Calculated properties

revTPSS run on CsZnInBr₅Cl in P1 (remark: doubtful: it includes the strain energy of another functional's geometry) finished: formation energy = -1.20 eV atom⁻¹
r2SCAN+rVV10 run on Sn₄PbSeTe₄ in R3m finished: formation energy = -0.35 eV atom⁻¹
PET-OMat-S (machine-learned potential) run on LaAu₂Cu₂ in I4/mmm finished: formation energy = -0.39 eV atom⁻¹
r2SCAN+rVV10 run on ZrVCr₄ in F4̄3m finished: formation energy = 0.22 eV atom⁻¹